amorphous Na2Si2O5, reaction Na-O + H2 → Na-H + H-O of one molecule with one Na-O bond, at one 2.24 Å bond picked as typical, with the attacked Na bonded to 5 O, and the leaving O to 1 Si and 3 Na at angles of 86°, 116° and 120° to the bond, at the transition state; r2SCAN+rVV10 (remark: a learned potential made the glass; other bonds change too; the attacked bond doesn't fully break); attacked-Na Bader charge 0.86 e; Bader charge on the leaving O atom -1.49 e; Bader charge on the attacking H atom of the molecule -0.59 e; QTAIM charge of the transferred H atom 0.47 e